DFT results

Task: estimate the PBEsol+D3 result for MgZn$_2$CdO$_4$ (space group Pm, #6) (remark: doubtful: it includes the strain energy of another functional's geometry).
Answer: mixing enthalpy with respect to Amm2 MgZn$_3$O$_4$ and Amm2 MgCd$_3$O$_4$ 21.21 meV/atom